At the rev-vdW-DF2 level, the reaction Mo(PhEt)2* → Mo(cyclo[C(CHCH3)CHCHCHCHCH])(PhEt)* + H* on Mo(110) precovered with 4.6 H per nm² (1.75 nm² cell, PhEt: ethylbenzene) (remark: this method missed its lab check on clean surfaces' barriers) shows an activation barrier from the adsorbed reactant of 0.38 eV.

At the r²SCAN level, an ordered alloy with Nb on 1 of 8 Ti sites in TiN (space group Fm-3m) (neutral Ti7NbN8 cell of symmetry Fm-3m, in tension along [100], other stresses relaxed) shows a volume change (at 1% tensile strain) of 0.6 %, a volume change (at 2.5% tensile strain) of 1.6 %, a volume change (at 5% tensile strain) of 3.3 %, a volume change (at 7.5% tensile strain) of 5.0 %, a volume change (at 10% tensile strain) of 6.8 % and a volume change (at 12.5% tensile strain) of 8.5 %.